Simulation summary

TaCoRh in C2/m, -0.5% biaxial strain parallel to (001) / BEEF-vdW / electronic DOS in a window of about ±0.2 eV centered on the Fermi energy: 0.780 states/eV per atom / ΔE vs. the undeformed cell: 0.969 meV/atom / mean in-plane stress (negative in compression): -2.045 GPa
orthorhombic CrB, sheared by +0.75% between the [001] and [010] axes / HSE06 / electronic DOS in a window of about ±0.2 eV centered on the Fermi energy: 0.411 states/eV per atom / mean Fermi velocity ⟨v_F⟩: 4.963 10⁵ m/s / ΔE vs. the undeformed cell: 0.358 meV/atom / shearing stress (τ): 1.885 GPa